DFT results

compound & space group & case & functional & remark & result \\
\hline
tetragonal Mg$_3$BN$_3$ (magnesium boron nitride) & P4/mmm, no. 123 & boron antisite on the nitrogen site (B$_{\mathrm{N}}$), Wyckoff site 2g, x = 0, y = 0, z = 0.33 & r2SCAN with HSE06 band edges & further charges may be stable & number of unpaired electrons (q = -1) 1; number of unpaired electrons (q = -2) 0.00 \\
CsCuBr3 & C2221 & (110) surface, ending in Cs over Br & r2SCAN+rVV10 & - & outward shift δz of outer Cs atoms with respect to mid-slab -0.23 Å \\